Calculated properties

| compound | symmetry | case | method | remark | result |
|---|---|---|---|---|---|
| intermetallic Pd$_2$Cu$_5$ | C2/m | - | r2SCAN | - | density 10.02 g cm⁻³; mean nearest-neighbour distance 2.582 Å; cell parameter a 8.253 Å; b 3.665 Å; cell parameter along the c axis 5.875 Å; conventional unit-cell parameter β 98.27 ° |
| lanthanum tin selenide La$_2$SnSe$_5$ | Pbam | (100) facet, 12.1 Å thick film | LDA | doubtful: it includes the strain energy of another functional's geometry | γ$_{surf}$ 0.54 J m-2 |